Crystal  Symmetry  Theory  Remark  Energy of mixing ΔE_mix (reference states: TiTe₄ and MnTe₄, both in space group P4/mcc) [meV per atom]
TiMnTe8  P422  WC  doubtful: it includes the strain energy of another functional's geometry  10.07